Calculated properties

| compound | symmetry | system | method | remark | result |
|---|---|---|---|---|---|
| gaseous SnF3(AsH3) | - | name: (arsine)trifluorotin | ωB97M-V//ωB97X-D3(BJ) | not checked against measurements | adiabatic EA (anion relaxes to weakly associated fragments) 4.06 eV |
| amorphous In-Ga-O with In:Ga = 3:1 | - | In atom (neighbours O at 2.09, 2.10, 2.13, 2.21 and 2.21 Å; nearest metal In at 3.24 Å; 2.32 Å from the defect) at an O vacancy (charge +1; the missing O was bonded to 3 In and 1 Ga; nearest metals Ga at 1.8 Å, In at 2.3 Å, In at 2.4 Å, In at 3.2 Å and In at 3.7 Å) | LAK on r2SCAN geometries | a learned potential made the glass; it may ionize in a larger cell; this form is never the stable one in HSE06 | integrated s spin density within the atom's PAW sphere 0.004 electrons; spin-up minus spin-down p occupancy of the atom's PAW sphere 0.004 electrons; net spin of d character in the atom's projector augmented-wave sphere 0.004 electrons |
| Ga₂O₃ with an amorphous structure | - | Ga atom (bonded to 4 O; 3.58 Å from the defect) at an O vacancy holding one H (charge +1; as H on metal; the missing O was bonded to 4 Ga; nearest metals Ga at 1.8 Å, Ga at 2.1 Å, Ga at 2.2 Å, Ga at 2.3 Å and Ga at 3.4 Å) | LAK on r2SCAN geometries | such values missed their lab check; a learned potential made the glass | C_Q(⁷¹Ga) -19.5 MHz |
| bare W(110) | - | reaction HfCpCl3 → C5H4Cl3Hf* + H* (by C-H scission; HfCpCl3 = trichloro(cyclopentadienyl)hafnium) at a full inhibitor layer of acetic acid (bound by AcOH → C2H3O2* + ½ H2; 7.4 per nm²), less one molecule per cell,, 1.48 nm² cell, gas at 10 Pa | transition-state theory on rev-vdW-DF2//r2SCAN+rVV10 | not checked against measurements; from a constrained structure, not a true saddle; the final products' energy is unknown; with estimated vibrations | log10 of the net rate per site in s⁻¹ at 150 °C, ignoring competing reactions -44.2; log10 of the net rate per site in s⁻¹ at 250 °C, ignoring competing reactions -36.1; log10 of the net rate per site in s⁻¹ at 350 °C, ignoring competing reactions -30.6 |
| otherwise Cl-saturated Si(001)(2×1) | - | reaction SiH2(g) → SiH2* (addition to dangling bonds; the Si atom bridges the two sites) at the two atoms of one dimer (bare Ge and bare Ge), 2.36 nm² cell | r2SCAN+rVV10 | - | r(Si-Ge) of the shorter of the two newly formed bonds in the final state 2.34 Å; d(Si–Ge) in the product (longer of the two new bonds) 2.34 Å |
| surface-bound CH₃Cl on silicon-terminated tetragonal MoSi₂(112) | - | - | rev-vdW-DF2 | this method missed its lab check on binding energies | harmonic Gibbs free energy of adsorption at 10 Pa and 200 °C 0.66 eV; harmonic Gibbs free energy of adsorption at 10 Pa and 300 °C 0.86 eV; harmonic Gibbs free energy of adsorption at 10 Pa and 400 °C 1.05 eV |
| gas-phase oxidative addition WCp2 + CH4 → WH(CH3)Cp2 | - | - | ωB97X-D3(BJ) | - | entropy change of the reaction at 298 K and 1 bar -168.3 J/(mol K); ΔZPVE from reactants to products 10.5 kJ/mol |
| the reaction AlH2(CH3)* → AlH2* + CH3* on Al/Ni-terminated NiAl(110) | - | - | optB88-vdW//rev-vdW-DF2 | the same calculation in rev-vdW-DF2 missed its lab check | E_a from the adsorbed reactant 0.85 eV; E_TS relative to the gas-phase reactant -1.22 eV |
| adsorbate-free monoclinic HfO₂(1̄11) surface | - | ordered monolayer of the thiol C18H38S (R-SH → RS* + H*, R = octadecyl, H* on a surface anion) | optB88-vdW on rev-vdW-DF2 geometries | this kind of calculation missed its lab check; at one density or more, protons moved, so the layer isn't quite the equation's product | packing density with the lower energy per molecule (2.29 vs. 4.58) 2.29 molecules/nm² |
| amorphous Ga-Zn-O with Ga:Zn = 2:1 | - | Zn atom (neighbours O at 1.91, 1.94, 1.97 and 2.02 Å; nearest metal Ga at 2.97 Å; 4.32 Å from the defect) at an O vacancy (charge +1; the missing O was bonded to 2 Ga and 1 Zn; nearest metals Ga at 1.8 Å, Zn at 2.4 Å, Ga at 3.0 Å, Ga at 3.1 Å and Ga at 3.2 Å) | LAK on r2SCAN geometries | not checked against measurements; a learned potential made the glass; the isotropic part lacks core polarization; this form is never the stable one in HSE06 | A_iso(⁶⁷Zn) 7.7 MHz; smallest-magnitude principal value of the ⁶⁷Zn hyperfine tensor 6.9 MHz; principal ⁶⁷Zn HFCC (middle in magnitude) 7.2 MHz; largest-magnitude principal value of the ⁶⁷Zn hyperfine tensor 9.1 MHz |
| amorphous oxide with a metal composition of In:Ga:Zn = 5:1:3 | - | Zn atom (bonded to 4 O at 1.94 to 1.98 Å), defect-free, quenched sample 4 | r²SCAN | such values missed their lab check; a learned potential made the glass | QCC C_Q for Zn-67 16.6 MHz; EFG asymmetry parameter η 0.82 |
| CH2F2 adsorbed on α-quartz SiO2(0001) with 9.7 geminal silanols per nm² | - | coverage 0.70 per nm², intact | r2SCAN+rVV10 | - | net QTAIM charge of the adsorbate -0.01 e; vacuum energy level shift on adsorption -0.35 eV |
| Gd-substituted m-phase HfO₂ (P21/c) with a Gd cation fraction of 6.25% and a compensating O-vacancy fraction of 1.56% | - | clamped to the polar phase's (001) plane at +1% biaxial strain, in its own lowest orientation, one quasi-random Hf30Gd2O63 cell | PBEsol | not checked against measurements | mean static relative permittivity at constant strain 18.6; zero-frequency out-of-plane permittivity, strain-clamped, with the long axis along the film normal and an in-plane twofold axis 15.7; mean optical dielectric constant 4.90; minimum principal value of the static relative permittivity tensor at fixed strain 15.4; intermediate principal low-frequency dielectric constant at constant strain, ionic plus electronic 19.9; highest principal static relative permittivity at constant strain 20.4 |
| SiO₂ on the (0001) and (000-1) surfaces of 4H-SiC | - | C atom (bonded to 4 Si at 1.86 to 1.91 Å; 2.2 Å from the defect's centre; 3.8 Å into the 4H-SiC from the interface at the Si face (0001) of 4H-SiC) at interstitial H (charge -1; 2.5 Å into the 4H-SiC from the interface at the Si face (0001) of 4H-SiC) in a stack | PBEsol ΔSCF on HSE06 geometries | atoms' shifts narrowly missed their lab check; one small model of the interface | C 1s CLS vs. the mean BE inside defect-free 4H-SiC -0.59 eV; initial-state C 1s CLS vs. the mean line of the defect-free 4H-SiC interior -0.55 eV; final-state (FS) part of the carbon 1s photoemission line shift from the interior average of the 4H-SiC in the absence of the defect -0.04 eV |
| bare Mo(110) surface | - | TaCl5 adsorbed on a full inhibitor layer of (dimethylamino)trimethylsilane (bound by SiMe3(NMe2) → SiC5H14N* + ½ H2; 2.0 per nm²), less one molecule per cell,, 1.54 nm² cell | transition-state theory on optB88-vdW//r2SCAN+rVV10 | not checked against measurements; with estimated vibrations | Arrhenius desorption activation energy of the intact molecule at 400 °C 4.32 eV; lg(k_des/s⁻¹), molecular desorption, T = 250 °C -24.0; lg(k_des/s⁻¹), molecular desorption, T = 400 °C -14.7; lg(k_des/s⁻¹), molecular desorption, T = 550 °C -8.9 |
| orthorhombic (oIII, Pca2_1) HfO₂ with 3.12% of its oxygen sites left vacant without charge compensation | - | stress-free, Hf32O62 cell | r²SCAN | not checked against measurements | unit-cell parameter a 5.245 Å; unit-cell edge b 5.028 Å; cell parameter c 5.042 Å |
| NH₂ on F-precovered Ir(111) (13.6 F/nm²) | - | 1.03 nm² cell | optB88-vdW//rev-vdW-DF2 | the same calculation in rev-vdW-DF2 missed its lab check on clean surfaces | formation energy ΔE_f with respect to gaseous NH₃ and H₂ -1.21 eV; E_ads − E_ads(clean surface), positive if weaker -0.74 eV |
| amorphous Si3N4 with 4.3 NH2 and 4.3 NH per nm² | - | reaction OctPO3H2 → C8H18O3P* + H* (by O-H scission, opening one of the surface's Si-N bonds; OctPO3H2 = octylphosphonic acid), 2.33 nm² cell, gas at 10 Pa | transition-state theory on HSE06-D3(BJ)//r2SCAN+rVV10 | r2SCAN+rVV10 missed its lab check on sticking probabilities; a higher saddle may lie on the way; its edge-sharing tetrahedra may be unusually reactive; one patch of a glass that a learned potential made; the product can fall back, so it assumes a further step that takes 1 s; the slab has a lower form | log10 of the net rate per site in s⁻¹ at 150 °C, ignoring competing reactions 0.8; log10 of the net rate per site in s⁻¹ at 250 °C, ignoring competing reactions 0.8; log10 of the net rate per site in s⁻¹ at 350 °C, ignoring competing reactions -0.4; log10 of the net rate per site in s⁻¹ at 450 °C, ignoring competing reactions -2.7 |
| amorphous Al₂O₃ with 7.2×10¹⁴ OH/cm² | - | MoCl5 adsorbed on a full inhibitor layer of iodoethane (bound by EtI + H* → C2H5* + HI; 4.5 per nm²), less one molecule per cell,, 1.11 nm² cell | HSE06-D3(BJ)//r2SCAN+rVV10 | not checked against measurements; a better pose may have been missed; one patch of a glass that a learned potential made; the slab has a lower form | molecular ΔE_ads (negative for binding) -0.84 eV |
| Ag at the Σ9 (114)[1-10] symmetric tilt grain boundary in fcc Cu | - | one solute atom per 1.08 nm² | RPBE | only its sign in r2SCAN was checked against measurements | Rice-Wang change in work of separation per solute atom, solute left in its as-cleaved position (negative if embrittling) -0.13 eV |
| HfSiO4 | I41/amd | vacancy of O, net spin 0 μB at charge +2 and 1 μB at charge +1 | HSE06 + one-dimensional multiphonon theory | one charge is never the lowest (negative U); one vibration describes it poorly; other routes probably dominate; depends on where the coupling is taken; such values missed their lab check badly, and real capture can be far faster | σ_p (direct multiphonon, 450 K, q = +1) 1.1e-22 cm²; C_p (300 K, direct multiphonon capture, defect charge q = +1 before capture) 9.5e-17 cm³/s; E_a of the hole-capture cross-section σ_p(T) around 300 K (initial charge state q = +1) 0.12 eV |
| TiSi2 | Fddd | free-standing 1.21 nm diameter [100] nanowire, with a the shortest axis and c the longest, 39 atoms per repeat, as Ti13Si26 | PBEsol on rescaled r2SCAN geometries | partly reconstructed from the ideal cut | DOS at E_F 0.564 states/(eV atom) |
| the reaction Al(N(CH3)2)(iPr-amd)* → Al(N(CH3)2)* + iPr-amd* on Al-terminated θ-CuAl2(001) | - | iPr-amd: N,N'-diisopropylacetamidinate | rev-vdW-DF2 | this method missed its lab check; the surface itself rearranges; only an estimate, as no saddle converged | E_a from the adsorbed reactant 1.22 eV |
| gas-phase dissociation AlCpMe2⁻ (rearranged) → AlMe2⁻ + Cp | - | - | ωB97M-V//ωB97X-D3(BJ) | not checked against measurements; the ion is at best metastable | dissociation energy D_0 2.42 eV |